Simulation summary

lone Re ad-atom on Rh(111) | r²SCAN+rVV10 (remark: this method missed its lab check on metal adatoms; the slab's magnetism may be an artefact) | adsorption energy referenced to the isolated gas-phase atom (negative if bound): -5.197 eV
(101)-oriented alpha-cristobalite SiO2 with 4.9 Q3 Si-OH surface sites per nm², band of the symmetric C-H stretch of CH3 bonded to Mo (one mode per cell) at the reacting site after the step O-MoCl4* + AlMe3 → O-MoMeCl3* + AlMe2Cl (earlier: MoCl5 binds at O-H and loses Cl as HCl), computational cell 1.6 nm² in area | r²SCAN+rVV10 (remark: the product may have lower forms) | mean internuclear distance r of the bonds taking part in the stretch: 1.097 Å | interatomic force constant along the bond axis, from the Cartesian Hessian: 29.6 eV/Å²
Ge(100)-(2×1)-H with singly H-terminated dimer atoms, reaction Ge-H* + Hf(NEtMe)4 → Ge-NEtMe* + HfH(NEtMe)3 (ligand's swap with surface hydrogen), slab model with a 1.28 nm² lateral cell | r²SCAN+rVV10 (remark: not checked against measurements) | overall energy barrier including desorption (largest rise from any state to a later one): 1.64 eV
the gas-phase ligand exchange Rh(C2H4)2(acac) + GeH4 → RhH(C2H4)2 + GeH3OC(CH3)(CHC(CH3)(O)), acac: acetylacetonate | transition-state theory with Eckart tunneling on ωB97M-V//ωB97X-D3(BJ) (remark: not checked against measurements; a far lower saddle may exist) | log10 of the bimolecular rate constant in cm³/(molecule·s) at 100 °C (high-pressure limit): -31.9 | log10 of the bimolecular rate constant in cm³/(molecule·s) at 200 °C (high-pressure limit): -27.9 | log10 of the bimolecular rate constant in cm³/(molecule·s) at 300 °C (high-pressure limit): -25.3 | log10 of the bimolecular rate constant in cm³/(molecule·s) at 400 °C (high-pressure limit): -23.5
diffusion of the pair of substitutional W and a vacancy on Si sites along the (011) twin boundary in MnP-type NiSi | PBEsol (remark: not checked against measurements) | energy of the defect at the boundary minus that of the same defect in bulk NiSi: -0.74 eV
clean MgO(100) slab, Ta atom (bonded to 5 Cl, and to O of the surface) of intact adsorbed TaCl5, surface coverage 0.71 nm⁻² | HSE06 ΔSCF on r²SCAN+rVV10 geometries (remark: its lab check passed, but had no case like this; its calibration, in a metal, may not carry over; a bond of the surface opens; less sure, as electrons probably drifted into a level that the hole pulls down; less sure for a transition metal in a compound) | Ta 4f7/2 core-level binding energy (CLBE, from the surface's pre-adsorption vacuum level, aligned to one measured peak): 31.41 eV
(-111)-oriented monoclinic HfO2 with a hydroxylated surface holding 2.3 terminal OH, 2.3 bridged OH and 2.3 H2O per square nanometre, F atom (bonded to Hf of the surface; accepting 2 H bonds from O) of reacted HF (split into F (on Hf) and H (on O)), surface coverage 0.76 nm⁻² | HSE06 ΔSCF on r²SCAN+rVV10 geometries (remark: not checked against measurements; other products may be lower) | F 1s binding energy minus that of F bonded to H in gaseous HF: -4.95 eV
EtOH adsorbed on hydroxylated α-Al2O3(0001), with 5.1 terminal OH and 5.1 bridging OH per nm², molecular adsorbate, areal density 0.73 nm⁻² | r²SCAN+rVV10 (remark: a bond of the surface opens) | net atoms-in-molecules (Bader) charge on the adsorbate: -0.01 e | vacuum level shift upon adsorption: -1.09 eV
reaction Ta(cyclo[CCHCHCHCH])(CO)4* → Ta(CO)4* + cyclo[CCHCHCHCH]* on N-terminated ε-TaN(10-11) | optB88-vdW//rev-vdW-DF2 (remark: the same calculation in rev-vdW-DF2 missed its lab check; an adsorbate's ring lies on the surface, and has nearly left its metal) | intrinsic activation energy of the surface step, from the adsorbed reactant: 0.52 eV
gas-phase dissociation V(O)Et3 → VEt3 + O | ωB97M-V//ωB97X-D3(BJ) (remark: not checked against measurements) | bond strength (BDE, 0 K): 6.21 eV
clean Mo(110), band of the C-H stretch of CH3 bonded to Mo and Si (the higher in wavenumber of 2 such; 2 modes per cell) at the reacting site before the step Cl* + SiMe3* → SiMe3Cl (earlier: SiMe3Cl dissociates at its bond to Cl), computational cell 1.1 nm² in area | PBEsol | mean internuclear distance r of the bonds taking part in the stretch: 1.103 Å
initially bare Ir(100), after adsorbing 0.9 N per nm², reaction NH3(g) → N(surface) + 3/2 H2(g), 1.18 nm² cell | r²SCAN+rVV10 (remark: this method missed its lab check) | average reaction energy from zero to this coverage: 0.71 eV
N replacing O near the interface of an amorphous Al2O3 layer on amorphous InGa3Zn2O8, z = 0.2 Å into a-InGa3Zn2O8 (z = 0 at interface 1), bonding neighbors: 1 Al, 1 Ga, 1 Zn | HSE06 (remark: one site in one model; the glass itself may hold the carrier; includes a wider rearrangement of the stack; not converged with the cell's size; this method missed its lab check) | thermodynamic transition level ε(+2/0) relative to the valence band maximum of amorphous InGa3Zn2O8: 2.30 eV | thermodynamic transition level (+2/0), energy below the conduction band minimum of amorphous InGa3Zn2O8: 0.56 eV | thermodynamic transition level ε(+2/0) relative to the valence band maximum of amorphous Al2O3: 2.04 eV | thermodynamic transition level (+2/0), energy below the conduction band minimum of amorphous Al2O3: 3.40 eV
amorphous Ga-Zn mixed oxide with a molar Ga-to-Zn ratio of 1:5, O atom (neighbours Ga at 1.86 Å (which has 4 O), Zn at 1.99 Å (4 O), Zn at 1.99 Å (2 O), Zn at 2.14 Å (5 O); 3.02 Å from the defect) at an O vacancy holding one H (charge 0; as H on metal; the missing O was bonded to 2 Ga and 1 Zn; nearest metals Ga at 1.7 Å, Zn at 2.0 Å, Ga at 2.9 Å, Zn at 3.0 Å and Zn at 3.3 Å) | LAK on r²SCAN geometries (remark: a learned potential made the glass; it may ionize in a larger cell; this form is never the stable one in HSE06) | atomic s spin population ρs in the PAW sphere: 0.007 electrons | p-electron spin moment of the atom within its PAW sphere: 0.036 electrons
elemental silicon, substitutional S atom adjacent to a substitutional In atom (S_Si–In_Si), charge 0, spin 1/2, about C3v symmetry, nucleus: In with 3 Si at 2.52 Å and 1 S at 2.69 Å, part of the defect, 3.99 Å from the atom with the most spin | PBEsol on HSE06 geometries (remark: probably depends on the cell's size) | N↑ − N↓ in the atom's Voronoi cell: 0.018 electrons
gaseous SiH(SiH3)2, name: hydridobis(silyl)silicon | binary-encounter-Bethe (BEB) theory on G0W0 levels//ωB97X-D3(BJ) (remark: not checked against measurements) | total electron-impact ionization cross section Q_ion(10 eV): 0.311 Å² | total electron-impact ionization cross section Q_ion(12 eV): 0.993 Å² | total electron-impact ionization cross section Q_ion(15 eV): 3.22 Å² | total electron-impact ionization cross section Q_ion(20 eV): 6.95 Å² | total electron-impact ionization cross section Q_ion(30 eV): 11.5 Å² | total electron-impact ionization cross section Q_ion(50 eV): 13.9 Å²